Computed values

low quartz (silica), vacancy on the silicon sublattice neighboring interstitial hydrogen, net spin moment of 1 μB for the 0 charge state and 0 μB for the -1, metastable (not ground-state) structure at 0 and -1 by HSE06 (remark: such values missed their lab check) => emission width at 0 K (electron capture at charge 0) 0.66 eV, emission width at 0 K (hole capture at charge -1) 0.62 eV
diamond cubic Si (Fd-3m), Al on Si's site next to Se on Si's site, charge 0, spin 1/2, about C3v symmetry, nucleus: Si with 4 Si at 2.35 to 2.36 Å, 5.83 Å from the atom with the most spin, mean of 3 alike by HSE06 (remark: probably depends on the cell's size; the isotropic part lacks core polarization) => principal ²⁹Si hyperfine value (smallest in size) -15.9 MHz, principal ²⁹Si hyperfine value (middle in size) -16.0 MHz, principal ²⁹Si hyperfine value (largest in size) -16.7 MHz
bare Ge(100), with buckled dimers (p(2×2)), C atom (bonded to 3 H and N; one of 8 alike) of intact adsorbed Hf(NMe2)4, coverage 0.78 per nm² by PBEsol ΔSCF on r2SCAN+rVV10 geometries (remark: its lab check passed, but had no case like this) => core-level C 1s binding energy (from the vacuum level of the adsorbate-free surface, calibrated to one measured line) 290.86 eV
amorphous Ga-Zn mixed oxide with a molar Ga-to-Zn ratio of 5:1, Ga atom (bonded to 4 O; 3.55 Å from the defect) at interstitial H (charge -1; as H on metal; nearest metals Ga at 1.7 Å, Zn at 1.7 Å, Ga at 3.0 Å, Ga at 3.1 Å and Ga at 3.2 Å) by HSE06 on r2SCAN geometries (remark: such values missed their lab check; a learned potential made the glass; usually not the lowest form at this charge; includes a lasting rearrangement of the glass) => quadrupole coupling C_Q of ⁷¹Ga -17.8 MHz
the reaction Ni(CH2CHCH2)(Cp)* → Ni(Cp)* + CH2CHCH2* on Ni-terminated δ-Ni2Si(100) (axes b < a < c) precovered with 1.9 CH2CHCH2 per nm², 1.05 nm² cell by RPBE//rev-vdW-DF2 (remark: the layer rearranges into a higher form than its reference, and a lower one may exist; an adsorbate's ring lies on the surface, and has nearly left its metal; no saddle was found on the path; the reactant is unbound in this method, so this means little) => energy of the proposed path's top above the adsorbed reactant 0.35 eV
gas-phase proton-transfer reaction Ti(CH3O)3Br + CH3OH → Ti(CH3O)4 + HBr by ωB97X-D3(BJ) => Ti-O distance (new bond in the first product) 1.80 Å, Ti-O Mayer bond order (new bond in the first product) 0.97, Hirshfeld charge on the Ti in the first product 0.67 e, H-Br distance (new bond in the second product) 1.42 Å, H-Br Mayer bond order (new bond in the second product) 0.99
amorphous InGaZnO_x (In/Ga/Zn molar ratio 10/1/1), Ga atom (bonded to 4 O at 1.82 to 1.91 Å), no defects, quench #5 by HSE06 on r2SCAN geometries (remark: such values missed their lab check; a learned potential made the glass) => quadrupole coupling C_Q of ⁷¹Ga 19.4 MHz
Zn/W co-substituted Pca2₁ ZrO2 (Zn on 3.12% of cation sites, W on 3.12% of cation sites), stress-free cell, one SQS of composition Zr30ZnWO64, uniform +P to -P reversal, polar ↔ spacer layers by r2SCAN+rVV10 => mean travel of the anions relative to the cations 0.560 Å, effective charge of an anion over its travel -1.98 e